Computed values

We ran PBEsol ΔSCF on r²SCAN+rVV10 geometries on an I atom (bonded to C, and to 3 Cu of the surface) of intact adsorbed CF3I on clean Cu(111) (coverage = 1.14/nm2) (remark: not checked against measurements) and found that its BE(I 3d5/2) + Φ(adsorbate-free surface) − BE(I 3d5/2, I bonded to C in CF3I gas) is -2.48 eV.
We ran HSE06 ΔSCF on r²SCAN+rVV10 geometries on an I atom (bonded to Ti, and to Hf of the surface) of intact adsorbed TiI4 on a-HfO2 functionalized with OH at 6.7 groups/nm² (coverage = 0.84/nm2) (remark: not checked against measurements; one small patch, and a learned potential made the glass) and found that its core-level I 3d5/2 binding-energy shift (relative to I bonded to Ti in gaseous titanium tetraiodide) is -2.69 eV.
When an I atom (bonded to Hf, and to Ni of the surface; one of 2 alike) of intact adsorbed HfI4 on bare (010) surface of NiSi (space group Pnma, b < a and b < c) (coverage = 0.89/nm2) is calculated with RPBE ΔSCF on r²SCAN+rVV10 geometries (remark: not checked against measurements; the thin slab distorts; the surface is metastable, as it has a lower form; partly dissociated, with a bond stretched by over 18%; at best metastable, as a reacted form is lower), the BE(I 3d5/2) + Φ(adsorbate-free surface) − BE(I 3d5/2, I bonded to Hf in HfI4 gas) is -2.31 eV.
We ran r²SCAN ΔSCF on r²SCAN+rVV10 geometries on an I atom (in H2ISi; bonded to Si) of reacted SiH2I2 (split into H2ISi (on N) and I (with no bond to the surface)) on Si(100)-(2×1) slab with one NH2 at the same end of every dimer in a row and one H at the opposite end (coverage = 0.85/nm2) (remark: not checked against measurements; other products may be lower) and found that its I 3d5/2 XPS chemical shift referenced to the I atom bonded to Si in the free SiH2I2 molecule is -1.76 eV, its initial-state contribution to the iodine 3d5/2 chemical shift from iodine bonded to silicon in SiH2I2 vapour is -0.41 eV and its screening contribution to the I 3d5/2 binding energy shift with respect to I bound to Si in gaseous SiH2I2 is -1.35 eV.